5-atom Sn cluster on β-Si3N4(10-10) with 4.5 NH2 and 4.5 NH per nm², most favorable adsorption geometry found, cluster unreacted with the surface / rev-vdW-DF2 (remark: the same calculation in r2SCAN+rVV10 missed its lab check; the program warned about an electronic state) / Eb/n relative to isolated gas-phase atoms (positive = bound) 2.74 eV
Pd_4 cluster on α-cristobalite SiO2(101) functionalized with F at 4.9 per nm², most favorable adsorption geometry found, cluster unreacted with the surface / HSE06+D3(BJ)//r²SCAN+rVV10 (remark: the same calculation in r2SCAN+rVV10 missed its lab check) / Eb/n relative to isolated gas-phase atoms (positive = bound) 1.56 eV / splitting energy into 2-atom + 2-atom adsorbed clusters 3.08 eV